compound	symmetry	system	method	lowest Γ-point phonon frequency excluding acoustic modes (imaginary reported as negative) [cm⁻¹]
ordered TiSi0.5Ge0.5	P-6m2, hexagonal	-	optB88-vdW	173.0
InAl5N4As2	Cm, monoclinic	-	PET-OMat-S (machine-learned potential)	51.44
ordered Cd0.5Zn0.5S	R3m, rhombohedral	-1.5% biaxial strain in the (10-10) plane, other dimensions held	DFT-PBEsol	46.40
AlY2InN4	P3m1, trigonal	-	PET-OMat-S (machine-learned potential)	56.05